Calculated properties

orthorhombic Ni2Pt2AlSi7 (Fmm2, No. 42) by MACE-MPA-0 (machine-learned potential) => formation energy -0.44 eV/atom